Computed values

At the RPBE level, Ni2CuZn3 (P4/mmm) (biaxially strained by -1% in the (110) plane) shows a volume of 13 Å³/atom.
At the AM05 level, HfCoNiSi2 (Cmme) (remark: doubtful: it includes the strain energy of another functional's geometry) shows an energy relative to the Cccm order of -0.846 meV/atom.
At the DFT (PBE) level, ordered Cd0.75Zn0.25S (Pm) (biaxially strained by -1% in the (001) plane) shows a hole mass (harmonic mean over directions) of 0.338 m_e.
According to GFN1-xTB (tight binding), ordered Sn0.5Ge0.5C7 (P-4m2) (biaxially strained by +0.5% in the (001) plane) has a volume of 7 Å³/atom.
According to DFT (PBE), CdZn2S3 (Imm2) has a lowest optical phonon at the zone centre (negative if imaginary) of 64.38 cm⁻¹, a mean electronic relative permittivity of 6.050 and a long-wavelength refractive index (mean over directions) of 2.460.
At the PET-MAD-S 1.6 (machine-learned potential) level, MoSeTe (Pmn21) shows a bulk modulus of 95 GPa.
In the lab, NiP2 (C2/c) shows a formation enthalpy of -40 kcal/mol (298 K). At the PET-OMat-S (machine-learned potential) level, NiP2 (Pnnm) shows a formation energy of -0.4 eV/atom.
According to WC, zinc-blende AlP (F-43m) (-0.8% biaxial strain in the (111) plane) has an electron effective mass of 0.32 m_e.
At the DFT (PBE) level, Li2GeTeO6 (R3) (-1.5% (11-20) biaxial strain, out-of-plane dimension fixed) shows a mean distance to the nearest neighbour of 1.910 Å, a shortest distance from Ge to its first shell of neighbours of 1.873 Å and a longest distance from Ge to its first shell of neighbours of 1.965 Å.
At the PBE+D3(BJ) level, SbNbF8 (C2/m) shows a density of 4.120 g/cm³, a mean distance to the nearest neighbour of 1.979 Å, a lattice constant a of 8.983 Å, a lattice constant b of 4.199 Å, a lattice constant c of 8.881 Å and a β of the conventional cell of 118.1 °.
According to DFT (PBE), MnFe2 (P-3m1) has a density of states within about 0.2 eV of the Fermi level of 1.225 states/eV per atom, a mean Fermi velocity of 2.768 10⁵ m/s, a spin polarisation near the Fermi level of 51.79 % and a largest spin moment on one atom of 2.087 μB.
According to DFT (PBEsol), a 2D slab of Sn4Se4TeS3 (cell parameters taken from Zr4Se4TeS3) has an electron affinity of 5.2 eV.